First-principles data

We ran PET-OMat-S (machine-learned potential) on Fe5Al6 in Immm and found that its K_0 is 138 GPa.